Calculated properties

Formula & Space group & Method & Effective Coulomb repulsion μ* at a phonon energy scale of 25 meV \\
\hline
rhombohedral Zr$_{2}$CN & R$\bar{3}$m & a calculation of the electrons' pair interaction (RPA screening on LDA's bands, with Morel-Anderson retardation) & 0.08 \\
orthorhombic Th$_{2}$ReTc$_{2}$Al & Cmcm & a calculation of the electrons' pair interaction (RPA screening on LDA's bands, with Morel-Anderson retardation) & 0.13 \\
orthorhombic UZr$_{2}$C$_{3}$ & Immm & a calculation of the electrons' pair interaction (RPA screening on LDA's bands, with Morel-Anderson retardation) & 0.11 \\
orthorhombic Ta$_{2}$Nb & Fmmm & a calculation of the electrons' pair interaction (RPA screening on LDA's bands, with Morel-Anderson retardation) & 0.13 \\